Computed values

| compound | case | method | remark | result |
|---|---|---|---|---|
| adsorbed CH2CHC(O)CHC on Ru(0001) | - | rev-vdW-DF2 | - | net Bader charge on the adsorbate -1.09 e; work function change on adsorption (one adsorbate per 1.02 nm²) -0.51 eV; highest harmonic wavenumber of the adsorbate 3059 cm-1 |
| Si0.5Ge0.5(100), with OH on each dimer's Si and H on its Ge, on alternate sides of the row | surface Si atom (bonded to Si and Ge, and to 2 O of the adsorbate; 2.5 Å below the adsorbate-free surface's top heavy atom) beside reacted O3 (split into 3 × O (on Si)), coverage 0.82 per nm² | PBEsol ΔSCF on r²SCAN+rVV10 geometries | one random arrangement of the alloy; other products may be lower | core-level Si 2p3/2 binding energy (from the vacuum level of the adsorbate-free surface, calibrated to one measured line) 104.93 eV; core-level Si 2p3/2 binding-energy shift (relative to the substrate's own line) 1.17 eV |